Simulation summary

r2SCAN meta-GGA run on Sc4ZrNi2Bi in I4/mcm finished: quadrupole coupling size (Zr) = 44.5 MHz, highest NQR line (Zr) = 13.3 MHz, field gradient Vzz (Ni) = 4.21 ×10²¹ V/m², field gradient's asymmetry (Ni) = 0.03, quadrupole coupling size (Ni) = 16.5 MHz, highest NQR line (Ni) = 8.24 MHz
r2SCAN+U run on KHgCrF6 in P-31c finished: quadrupole coupling size (Cr) = 0.947 MHz, highest NQR line (Cr) = 0.474 MHz, field gradient Vzz (F) = -7.37 ×10²¹ V/m², field gradient's asymmetry (F) = 0.90